Crystal & Symmetry & Method & Hole effective mass (harmonic mean over directions) [m0] \\
\hline
BaLi$_{2}$GeSSe$_{3}$ & No. 1 & r2SCAN & 0.824 \\